First-principles data

Compound & Symmetry & System & Functional & Remark & Result \\
\hline
Sc-Tc-Cu compound Sc2TcCu & Fm-3m & - & r2SCAN+rVV10 & - & bulk modulus 122 GPa \\
Ni2(AsO4)F & Cc & temperature: 300 & Boltzmann equation in the hybrid HSE06 & - & mean width of the phonons, as a share of their frequency, at 300 K by the Boltzmann equation in HSE06 2.04 %; share of the lattice thermal conductivity that is tunnelling between modes at 300 K by the Boltzmann equation in HSE06 12.48 % \\
ReGa2Sn & P42/mnm & - & r2SCAN+rVV10 & - & energy of formation 0.02 eV per atom \\
Ir2B & P63/mmc & (10-10) surface & DFT-r2SCAN & - & work function 5.39 eV \\
Tl2TiSi3O9 & P63/m & temperature: 300 & Boltzmann equation in PET-MAD, on a structure that the potential relaxed and DFT didn't & - & mean lattice thermal conductivity at 300 K by the Boltzmann equation in a learned potential 1.32 W/(m K); lattice thermal conductivity in its best direction at 300 K by the Boltzmann equation in a learned potential 1.69 W/(m K); lattice thermal conductivity in its worst direction at 300 K by the Boltzmann equation in a learned potential 1.13 W/(m K); ratio of the best direction's lattice thermal conductivity to the worst's at 300 K by the Boltzmann equation in a learned potential 1.50; mean lattice thermal conductivity with one isotope of each element at 300 K by the Boltzmann equation in a learned potential 1.34 W/(m K); mean width of the phonons, as a share of their frequency, at 300 K by the Boltzmann equation in a learned potential 4.68 % \\
Ta-Mo-Fe compound TaMo8Fe & P4/m & (121) face & DFT-r2SCAN & - & work function 4.62 eV \\
MnHfSi2Se6 & R3 & temperature: 300 & Boltzmann equation in r2SCAN+rVV10 & without scattering by spins & mean lattice thermal conductivity at 300 K by the Boltzmann equation in r2SCAN 3.02 W/(m K); lattice thermal conductivity in r2SCAN with dispersion forces at 300 K in the worst direction 1.16 W/(m K); ratio of the best direction's lattice thermal conductivity to the worst's at 300 K by the Boltzmann equation in r2SCAN 3.40 \\
strontium magnesium zinc nitride (SrMgZnN2) & P3 & gap: HSE06, wavelength: 193, period: 100, width: 27, height: 150 & Meep, on r2SCAN with the gap of HSE06 & - & wire-grid extinction ratio at 193 nm 39.5 dB; wire-grid transmittance at 193 nm 36 % \\
B6Sb & R-3m & - & TASK & - & calculated excess of the least direct gap over the band gap in TASK 0.43 eV \\
Ba4CaTiNb2O12 & R3m & - & DFT-r2SCAN & - & volume 14.3 Å³ per atom \\
double perovskite Ba2ScSbO6(110) & - & - & DFT-r2SCAN & - & surface energy 1.46 J/m² \\
Li2SrPbV2O8 & P-4 & start: r²SCAN & GW (G0W0 from r2SCAN) & - & calculated band gap 5.20 eV \\
Mo2O5F2 & Cm & - & DFT-HSE06 & - & calculated band gap 1.65 eV \\
Cd2PI & I-42d & - & DFT-r2SCAN & - & electronic permittivity by r2SCAN 6.27 \\
Y3GeSe2 & Immm & - & phonons alone in r2SCAN, at 300 K & - & mean free path of electrons at 300 K in r2SCAN, with any correction for spin-orbit coupling 11.6 nm; phonon-limited resistivity at 300 K in r2SCAN, with any correction for spin-orbit coupling 20.01 μΩ cm \\
Al20Si4P15 & I-4m2 & - & DFT-r2SCAN & - & ratio of the second-greatest to the greatest of the three principal plasma energies 1; share of sunlight that a flat surface absorbs 72 %; transmittance of daylight through a film 200 nm thick 9 %; plasmonic quality −ε1/ε2 at 555 nm 0.00; reflectance at 555 nm 30 %; contrast of the reflectance between polarisations at 555 nm 5 points \\
Ca2HBr2F & P-4m2 & - & DFT-r2SCAN & - & density 3.52 g/cm³; energy above competing phases 7 meV/atom; cohesive energy 4.08 eV/atom \\
K2I4O11 & C2/c & - & DFT-HSE06 & - & net moment 0.00 μB per atom \\
Sc-Zr-Ru compound ScZr7Ru & R3 & (10-10) face & DFT-r2SCAN & - & surface energy 1.66 J/m² \\
Nb-Al compound NbAl4 & Cmcm & - & r2SCAN, from the Fermi surface & - & mean plasma frequency 3.48 eV \\
Tl5SrTiTaSe8 & P2 & - & r2SCAN+rVV10 & - & volume 29.8 Å³ per atom \\
Au3AsS3 & R3c & - & r2SCAN+rVV10 & - & density 8.46 g/cm³; energy above competing phases 15 meV/atom; cohesive energy 3.48 eV/atom \\
barium ruthenium oxide (BaRu2O8) & Fddd & - & DFT-r2SCAN & - & shear modulus 12 GPa; Young's modulus 33 GPa \\
CsLiN6 & I-42d & temperature: 300 & Boltzmann equation in PET-MAD, on a structure that the potential relaxed and DFT didn't & - & mean width of the phonons, as a share of their frequency, at 300 K by the Boltzmann equation in a learned potential 37.81 % \\
PbSnPoTe & R3m & - & DFT-HSE06 & without spin-orbit coupling & calculated band gap 0.53 eV \\
B7O3N5(11-20) & R3m & - & DFT-r2SCAN & - & surface energy 2.05 J/m² \\
zinc tungsten nitride (Zn3WN4) & Pmn21 & (010) face & DFT-r2SCAN & - & ionization potential 5.57 eV \\
ordered Sn0.5Ge0.5O2(001) & I41/a & - & DFT-r2SCAN & - & surface energy 0.82 J/m² \\
cadmium manganese oxide (Cd3MnO4) & Cmmm & - & r2SCAN+U & - & calculated band gap 0.00 eV \\
calcium platinum oxide (Ca2PtO4) & Pbca & - & DFT-HSE06 & - & lattice thermal conductivity along a at 300 K by the Boltzmann equation in HSE06 4.38 W/(m K); lattice thermal conductivity along b at 300 K by the Boltzmann equation in HSE06 5.06 W/(m K); lattice thermal conductivity along c at 300 K by the Boltzmann equation in HSE06 3.54 W/(m K); free path beyond which half of the heat is carried at 300 K by the Boltzmann equation in HSE06 18.4 nm; mean lattice thermal conductivity with one isotope of each element at 300 K by the Boltzmann equation in HSE06 4.35 W/(m K); share of the heat-carrying phonons' scattering that is by four-phonon collisions at 300 K by the Boltzmann equation in HSE06 13.2 % \\
Ca2OBr2 & Ibam & - & DFT-r2SCAN & - & density-of-states mass of the electrons 0.72 mₑ; density-of-states mass of the holes 5.15 mₑ; electrons' least distance to the next band, among the states near their edge 1.15 eV; electron mass in the lightest direction 0.47 mₑ; electron mass in the heaviest direction 0.93 mₑ; distance from the electrons' edge to the other spin's 0.00 eV \\
barium holmium nickel oxide (BaHo2NiO5) & Immm & - & DFT-r2SCAN & - & energy of formation -3.10 eV per atom \\